Computed values

Task: estimate the DFT-HSE06 result for the Al–vacancy pair in c-Si (charge -2, spin 1/2, about C2h symmetry, nucleus: Si with 3 Si at 2.35 to 2.41 Å and 1 Al at 2.70 Å, 3.62 Å from the atom with the most spin, mean of 2 alike) (remark: rough, as it's sensitive to the k-mesh; the isotropic part lacks core polarization).
Answer: isotropic ²⁹Si hyperfine parameter A_iso 22.7 MHz and ²⁹Si dipolar hyperfine coupling T (A∥ = a_iso + 2T) 0.52 MHz